Simulation summary

FeNi₂ (I4/mmm) | PET-OMat-S (machine-learned potential) (remark: without LO-TO splitting) | maximum zone-center phonon frequency (no LO-TO splitting): 281 cm⁻¹
cubic Li₃Bi (Fm-3m) | DFT-PBE (remark: without LO-TO splitting) | maximum zone-center phonon frequency (no LO-TO splitting): 318 cm⁻¹
In₂GeSiO₇ (Cm), +0.75% (100) biaxial strain | MACE-MPA-0 (machine-learned potential) (remark: without LO-TO splitting) | maximum zone-center phonon frequency (no LO-TO splitting): 1006 cm⁻¹
ZnSnO₃ (R32) | MACE-MPA-0 (machine-learned potential) (remark: without LO-TO splitting) | maximum zone-center phonon frequency (no LO-TO splitting): 630 cm⁻¹
Au₂S (Pn-3m), at 3 GPa | DFT-PBEsol (remark: without LO-TO splitting) | maximum zone-center phonon frequency (no LO-TO splitting): 430 cm⁻¹
HfTiO4 (I-4m2), at 10 GPa | DFT (LDA) (remark: without LO-TO splitting) | maximum zone-center phonon frequency (no LO-TO splitting): 750 cm⁻¹
rock-salt YSb (Fm-3m), on the lattice of YBi | DFT-PBEsol (remark: without LO-TO splitting) | maximum zone-center phonon frequency (no LO-TO splitting): 150 cm⁻¹
In4YAl3N8 (Cm) | PET-MAD-S 1.6 (machine-learned potential) (remark: without LO-TO splitting) | maximum zone-center phonon frequency (no LO-TO splitting): 740 cm⁻¹
rock-salt SnP (Fm-3m) | PET-MAD-S 1.6 (machine-learned potential) (remark: without LO-TO splitting) | maximum zone-center phonon frequency (no LO-TO splitting): 70 cm⁻¹
NbMnCoAl (F-43m), (001) in-plane biaxial strain of -1.5%, no out-of-plane cell relaxation | DFT (LDA) (remark: without LO-TO splitting) | maximum zone-center phonon frequency (no LO-TO splitting): 366 cm⁻¹
rutile-type ZrO₂ | DFT-PBEsol (remark: without LO-TO splitting) | maximum zone-center phonon frequency (no LO-TO splitting): 769 cm⁻¹ [expt.: ZrO2 (monoclinic, P21/c): highest zone-centre phonon = 757 cm⁻¹ (highest Raman-active mode, Raman spectroscopy)]
B2 WMo (Pm-3m) | rev-vdW-DF2 (remark: without LO-TO splitting) | maximum zone-center phonon frequency (no LO-TO splitting): 183 cm⁻¹
TaS₂, 2D slab, strained -2% along both in-plane axes | DFT-PBE (remark: without LO-TO splitting) | maximum zone-center phonon frequency (no LO-TO splitting): 390 cm⁻¹
rhombohedral perovskite LaGaO₃, -0.75% (0001) biaxial strain | DFT-PBEsol (remark: without LO-TO splitting) | maximum zone-center phonon frequency (no LO-TO splitting): 711 cm⁻¹
spinel Y₂CdS₄, -0.5% (001) biaxial strain | DFT-PBEsol (remark: without LO-TO splitting) | maximum zone-center phonon frequency (no LO-TO splitting): 334 cm⁻¹
MgGeN2 (R3m) | DFT (r2SCAN) (remark: without LO-TO splitting) | maximum zone-center phonon frequency (no LO-TO splitting): 837 cm⁻¹